compound; symmetry; method; result
Na2CrNpO6; P21/c; r2SCAN; states at Fermi level with spin-orbit coupling 0.03 per eV per atom
La5Ga2Te2; Cmce; r2SCAN+rVV10; site moments (Ga) -0.03 μB
Sr8Bi5Cl; I-4; r2SCAN shifted to the HSE06 gap with spin–orbit coupling; "calculated onset above band gap 0.24 eV; onset of direct absorption at 10 per μm 1.65 eV; direct absorption at 589 nm 29 per μm; efficiency of an ideal solar cell 0.5 μm thick by direct absorption 12.0 %"
Bi2ScS4Br; C2/m; r2SCAN shifted to the HSE06 gap with spin–orbit coupling; "calculated onset above band gap 0.16 eV; onset of direct absorption at 10 per μm 2.47 eV; direct absorption at 589 nm 0.77 per μm; efficiency of an ideal solar cell 0.5 μm thick by direct absorption 19.0 %"
Mg2Ag2Au3; C2/m; r2SCAN; bulk modulus 102 GPa
CsCoCrF6; C2/m; r2SCAN+U; "Curie temperature 5.9 K; mean field temperature 19 K; Curie Weiss temperature -30 K"
C13H19ClO3; P-1; r2SCAN+rVV10; volume 8 Å³/atom
Li4MnFeO6; C2; r2SCAN+U; "electron mass (at 3° from the normal to the ab plane) 5.0 m_e; electron mass (along b) 5.1 m_e; electron mass (at 3° from a) 8.4 m_e"